Task: estimate the PBEsol result for neutral antisite Sn on the Se sublattice (next to 3 Ca, 1 Mn and 2 Sn) in Ca2 Mn1 Se4 Sn1 (P2/m) (32-site supercell).
Answer: M_tot per cell 18 μB and maximum site-projected spin moment 4.428 μB

Task: estimate the optB88-vdW result for a neutral vacancy on the S sublattice (site 4 of 4) in Hf2 Pt1 S4 Se2 (P3m1) (36-site supercell) (remark: doubtful: the moment doesn't fit the electron count, so bands are partly filled on this k-mesh).
Answer: M_tot per cell 1.125 μB and maximum site-projected spin moment 0.140 μB